First-principles data

Q: What does DFT (PBEsol) give for ZnSn2MgTe4 (space group Pmm2)?
A: The mean atomic volume is 35 A^3/atom.

Task: estimate the DFT (PBEsol) result for Mg3Be2Se2Te3 (space group R3m).
Answer: mean atomic volume 26 A^3/atom